* MnFe2S4 (space group I-4): GGA-PBE theoretical electronic band gap 0.00 eV
* GaN$_4$PZn$_2$ (space group Pc): r2SCANh E$_{form}$ -0.64 eV per atom
* silicon(IV) sulfide (space group P4$_1$2$_1$2): rev-vdW-DF2 density 2.38 g/cm3, E$_{compound}$ − E$_{competing}$ phases 69 meV atom⁻¹ [measured: SiS2 (Ibam): density 2020 kg/m³ (298 K)]
* Na5VO4F2 (space group P21): r²SCAN E$_{form}$ -2.51 eV per atom
* iron(III) oxide-hydroxide (space group P2$_1$3): r²SCAN magnetization M 0.00 μ_B/atom
* CdCe$_2$Ni$_2$ (space group P4/mbm): GGA-PBE magnetization M 0.00 μ_B/atom
* K3CrCl5 (space group Cmcm): r2SCAN+U+rVV10 average volume per atom 25.3 Å3/atom
* HfMn$_5$Ni (space group I4mm): r²SCAN average volume per atom 14.8 Å3/atom
* Br$_5$Hg$_3$I (space group Cc): r2SCAN+rVV10 E$_{form}$ -0.50 eV per atom
* LiCrS2 (space group Fd-3m): r²SCAN density 3.24 g/cm3, E$_{compound}$ − E$_{competing}$ phases 14 meV atom⁻¹, cohesive energy E$_c$ 4.03 eV per atom [measured: LiCrS2 (ordered NiAs type, P-3m1): density 3.26 g/cm³ (X-ray density, X-ray diffraction)]
* Hg$_2$Li$_{10}$S$_7$ (space group Fmm2): r²SCAN average volume per atom 18.2 Å3/atom
* Co$_6$PtRh (space group P$\bar{6}$m2): r²SCAN average volume per atom 11.8 Å3/atom